First-principles data

tetragonal ZrIr₂ in I4₁/amd, (001) surface, 12.3 Å thick layer / PBEsol / E_surf 2.65 J m-2
V3Mo2Ru in P4/mmm, (101) surface, 11.4 Å film / MACE-MPA-0 (machine-learned potential) / E_surf 3.13 J m-2
EuC2 in I4/mmm, (100) surface, 3.8 Å film / PBEsol / E_surf 0.96 J m-2
tetragonal Hf₂Zn in I4/mmm, (100) surface, 11.2 Å thick layer / OFR2 (remark: doubtful: it includes the strain energy of another functional's geometry) / E_surf 2.11 J m-2
tetragonal HfZr₄C₄N in I4/mmm, (110) surface, 9.3 Å thick layer / HISS (remark: doubtful: it includes the strain energy of another functional's geometry) / E_surf 1.75 J m-2
tetragonal Ru₄CuAl₅ in P4/mmm, (110) surface, 8.5 Å thick layer / BEEF-vdW (remark: doubtful: it includes the strain energy of another functional's geometry) / E_surf 2.09 J m-2
monoclinic CdBiS₂Cl in C2/m, (010) surface, 7.9 Å thick layer / PBEsol / E_surf 0.33 J m-2
orthorhombic TaPd₃ in Pmmn, (100) surface, 4.5 Å thick layer / EAM (force field) / E_surf 1.35 J m-2
trigonal Ga₂Al₂P₃As in P3m1, (112̄0) surface, 3.9 Å thick layer / r2SCAN+D4 / E_surf 0.80 J m-2
orthorhombic Hf₃Ti₂C₅ in Immm, (010) surface, 4.5 Å thick layer / PBEsol / E_surf 2.00 J m-2
trigonal Pb₂SnSTe₂ in P3̄m1, (112̄0) surface, 6.6 Å thick layer / PBEsol / E_surf 0.52 J m-2
tetragonal V₇Pt in I4/mmm, (100) surface, 4.2 Å thick layer / MEAM (force field) / E_surf 2.54 J m-2
Rb2SrSnTe4 in I-42m, (001) surface, 15.9 Å film / r2SCAN+SOC (remark: doubtful: it includes the strain energy of another functional's geometry) / E_surf 0.46 J m-2
rhombohedral Ti₃Nb₂Al₂ in R3̄m, (101̄1) surface, 7.6 Å thick layer / LDA (remark: doubtful: it includes the strain energy of another functional's geometry) / E_surf 2.42 J m-2
tetragonal IrCo₈ in I4/mmm, (001) surface, 3.5 Å thick layer / MACE-MPA-0 (machine-learned potential) / E_surf 2.55 J m-2
Fe5Co4Ge in C2/m, (100) surface, 23.0 Å film / r2SCAN / E_surf 3.08 J m-2
monoclinic CoMnS₃ in P2₁/m, (010) surface, 6.5 Å thick layer / LDA (remark: doubtful: it includes the strain energy of another functional's geometry) / E_surf 0.99 J m-2
orthorhombic YTaN₂O in Pmc2₁, (010) surface, 10.9 Å thick layer / r2SCAN+rVV10 / E_surf 1.44 J m-2
tetragonal TaAsO₅ in P4/n, (100) surface, 13.3 Å thick layer / SevenNet-l3i5+D3(BJ) (machine-learned potential) / E_surf 1.21 J m-2
monoclinic Y₂Al₃Si₂ in C2/m, (100) surface, 5.0 Å thick layer / PBEsol / E_surf 1.33 J m-2
VAu8 in I4/mmm, (110) surface, 12.3 Å film / MACE-MPA-0 (machine-learned potential) (remark: not the ground state) / E_surf 0.75 J m-2
monoclinic InGa₂Al₂P₅ in Cm, (010) surface, 3.9 Å thick layer / PBEsol / E_surf 0.71 J m-2
trigonal Ir₂In₃ in P3̄m1, (0001) surface, 16.5 Å thick layer / HSE06 (remark: doubtful: it includes the strain energy of another functional's geometry) / E_surf 1.10 J m-2
monoclinic Nb₁₀Mo in C2/m, (001) surface, 6.2 Å thick layer / MACE-MPA-0 (machine-learned potential) / E_surf 2.46 J m-2
rhombohedral Mo₂GaC in R3m, (112̄0) surface, 6.0 Å thick layer / HSE12 (remark: doubtful: it includes the strain energy of another functional's geometry) / E_surf 2.57 J m-2
hexagonal MoAs in P6̄m2, (112̄0) surface, 8.3 Å thick layer / PBEsol / E_surf 2.12 J m-2
rhombohedral Ti₅Si in R32, (101̄0) surface, 8.6 Å thick layer / PBEsol / E_surf 2.21 J m-2
monoclinic Ag₄Al₃ in C2/m, (110) surface, 8.3 Å thick layer / PBEsol / E_surf 1.13 J m-2
tetragonal Mn₅Fe₂Ni₃ in P4/mmm, (101) surface, 11.2 Å thick layer / PET-OMat-S (machine-learned potential) / E_surf 2.20 J m-2
tetragonal HfV₂Ga₄ in I4/mmm, (101) surface, 4.0 Å thick layer / r2SCAN / E_surf 1.55 J m-2
hexagonal Laves phase ZrV₂, (101̄0) surface, 13.4 Å thick layer / r2SCAN / E_surf 2.02 J m-2
monoclinic K₅AuCl₄ in C2/m, (110) surface, 12.6 Å thick layer / r2SCAN+D3(BJ)+SOC (remark: doubtful: it includes the strain energy of another functional's geometry) / E_surf 0.40 J m-2